{"formula": "Ba2CaTe3", "sg": "P-3m1, #164", "xc": "GGA-PBEsol", "bulk modulus [GPa]": 35}
{"formula": "HfMoNiSi2", "sg": "I-4m2, #119", "xc": "HSE06", "lowest optical phonon at the zone centre (negative if imaginary) [cm⁻¹]": 90.73}
{"formula": "Ba4SSe3", "sg": "R-3m, #166", "xc": "GGA-PBEsol", "elastic constant C13 [GPa]": 30.99, "elastic constant C33 [GPa]": 63.05, "elastic constant C44 [GPa]": 32.42, "Poisson's ratio (Hill average)": 0.263, "longitudinal speed of sound in a polycrystal [km/s]": 3.836, "transverse speed of sound in a polycrystal [km/s]": 2.176}
{"formula": "potassium aluminate", "sg": "Pna21, #33", "case": "at the lattice parameters of AgAlO2", "xc": "r²SCAN", "remark": "without LO-TO splitting", "top optical phonon [cm-1]": 1093}
{"formula": "stannite copper zinc silicon sulfide", "xc": "WC", "theoretical band gap [eV]": 1.20, "observed": "Cu2ZnSiS4 (phase not stated): optical gap 3.25 eV (300 K, unpolarized light, optical absorption)"}
{"formula": "SrSnF6", "sg": "R-3, #148", "xc": "GGA-PBEsol", "bulk modulus [GPa]": 44}
{"formula": "Nb2WCN2", "sg": "Amm2, #38", "xc": "r²SCAN", "lowest optical phonon at the zone centre (negative if imaginary) [cm⁻¹]": 158.5}
{"formula": "Cs2SrMnBr6", "sg": "P-3m1, #164", "xc": "GGA-PBEsol", "bulk modulus [GPa]": 10}
{"formula": "BaLaTe2", "sg": "R-3m, #166", "xc": "SOGGA", "energy of formation [eV/atom]": -1.64}
{"formula": "TiCo2Al", "sg": "Fm-3m, #225", "case": "at the lattice parameters of TiAg2Al", "xc": "GGA-PBEsol", "net moment [μB/atom]": 0.26, "observed": "unstrained TiCo2Al (L2_1, Fm-3m): saturation moment per atom 0.177 μB"}
{"formula": "NaCaInF6", "sg": "P3, #143", "xc": "TASK", "remark": "doubtful", "hole mass (harmonic mean over directions) [m_e]": 6.151}
{"formula": "CaAg2Se2", "sg": "P-3m1", "xc": "vdW-DF2", "volume [Å³/atom]": 25.8}